DFT results

[r²SCAN ΔSCF] amorphous InGaZnO4, Ga atom (with a share of the trapped electrons; neighbours O at 1.89, 1.96 and 1.96 Å; nearest metal Ga at 2.51 Å; 1.84 Å from the defect) at an O vacancy (charge 0; the missing O was bonded to 1 In and 2 Ga; nearest metals Ga at 1.6 Å, Ga at 1.8 Å, In at 2.3 Å, Zn at 2.9 Å and Zn at 3.0 Å) (remark: not checked against measurements; a learned potential made the glass): ΔEB(Ga 2p) with respect to the pristine-film Ga average = -0.26 eV